Tl2PbHgCl6 (space group R3) was studied in r2SCAN+rVV10, where its principal component of the electric field gradient at the mercury site equals 3.75 ×10²¹ V/m², its asymmetry parameter η of the Hg EFG tensor equals 0.00, its magnitude of e²qQ/h at the Hg site equals 35.1 MHz and its max. NQR freq. (Hg) equals 17.6 MHz. Holes in β-HgS (space group F-43m, no. 216) was studied in HSE06+SOC, where its thermopower S with 1e+18 carriers/cm³ at 300 K equals 546 μV/K, its thermopower S with 1e+19 carriers/cm³ at 300 K equals 350 μV/K, its thermopower S with 1e+20 carriers/cm³ at 300 K equals 169 μV/K and its thermopower S with 1e+21 carriers/cm³ at 300 K equals 50 μV/K.